DFT results

crystal & space group & theory & result \\
\hline
Sb4(P2Se6)3 & P21/c & r2SCAN+rVV10 & elastic tensor component C46 1.4 GPa \\
C13H14N2O3S & No. 2 & r2SCAN+rVV10 & elastic tensor component C45 -0.4 GPa; elastic tensor component C46 0.7 GPa; elastic tensor component C56 3.4 GPa \\
CeCr2B6 & No. 71 & r²SCAN & elastic tensor component C11 486 GPa; elastic tensor component C12 125 GPa; elastic tensor component C13 97.6 GPa; elastic tensor component C22 454 GPa; elastic tensor component C23 154 GPa; elastic tensor component C33 549 GPa \\
YSbTe & No. 139 & r2SCAN+rVV10 & elastic tensor component C11 122 GPa; elastic tensor component C12 63.5 GPa; elastic tensor component C13 29.7 GPa; elastic tensor component C33 118 GPa; elastic tensor component C44 29.4 GPa; elastic tensor component C66 68.6 GPa \\
CaScRh & No. 129 & r²SCAN & elastic tensor component C11 84.6 GPa; elastic tensor component C12 49.6 GPa; elastic tensor component C13 42.9 GPa; elastic tensor component C33 73.5 GPa; elastic tensor component C44 21.1 GPa; elastic tensor component C66 42.7 GPa \\
KV(SO4)2 & No. 12 & r2SCAN+U & elastic tensor component C44 18.7 GPa; elastic tensor component C55 16.9 GPa; elastic tensor component C66 29.6 GPa; elastic tensor component C15 -7.7 GPa; elastic tensor component C25 -5.3 GPa; elastic tensor component C35 -5.4 GPa \\
Ba3Cr2O6 & No. 167 & r2SCAN+U & elastic tensor component C11 199 GPa; elastic tensor component C12 88.1 GPa; elastic tensor component C13 53.9 GPa; elastic tensor component C33 240 GPa; elastic tensor component C44 39.5 GPa; elastic tensor component C14 7.8 GPa \\
Cs2RbBAs2 & No. 15 & r2SCAN+rVV10 & elastic tensor component C11 25.7 GPa; elastic tensor component C12 12.2 GPa; elastic tensor component C13 11.9 GPa; elastic tensor component C22 25.6 GPa; elastic tensor component C23 12.3 GPa; elastic tensor component C33 25.7 GPa \\
uranyl selenate (UO2(SeO4)) & No. 14 & r²SCAN & elastic tensor component C46 -2.2 GPa \\
Ba2Au2BiAs & No. 187 & r2SCAN+rVV10 & elastic tensor component C11 115 GPa; elastic tensor component C12 53.6 GPa; elastic tensor component C13 25.0 GPa; elastic tensor component C33 66.2 GPa; elastic tensor component C44 25.8 GPa \\
Sc3Rh2Ag & No. 123 & r²SCAN & elastic tensor component C11 189 GPa; elastic tensor component C12 88.4 GPa; elastic tensor component C13 91.8 GPa; elastic tensor component C33 157 GPa; elastic tensor component C44 49.3 GPa; elastic tensor component C66 40.2 GPa \\
SrCd2As2 & No. 164 & r2SCAN+rVV10 & elastic tensor component C11 109 GPa; elastic tensor component C12 35.6 GPa; elastic tensor component C13 30.3 GPa; elastic tensor component C33 89.7 GPa; elastic tensor component C44 28.7 GPa; elastic tensor component C14 3.4 GPa \\
CaGe2O5 & P-1 & r²SCAN & elastic tensor component C45 23.5 GPa; elastic tensor component C46 3.4 GPa; elastic tensor component C56 19.9 GPa \\
MgFeRhO4 & No. 91 & r2SCAN+U & elastic tensor component C11 286 GPa; elastic tensor component C12 140 GPa; elastic tensor component C13 151 GPa; elastic tensor component C33 284 GPa; elastic tensor component C44 76.4 GPa; elastic tensor component C66 65.6 GPa \\
K3(CO3)F & R-3c & r²SCAN & elastic tensor component C11 61.1 GPa; elastic tensor component C12 22.8 GPa; elastic tensor component C13 24.8 GPa; elastic tensor component C33 46.8 GPa; elastic tensor component C44 14.5 GPa; elastic tensor component C14 1.9 GPa \\
Ca3ZnGa3 & C2/m & r²SCAN & elastic tensor component C11 77.2 GPa; elastic tensor component C12 30.4 GPa; elastic tensor component C13 30.0 GPa; elastic tensor component C22 78.5 GPa; elastic tensor component C23 28.4 GPa; elastic tensor component C33 84.3 GPa \\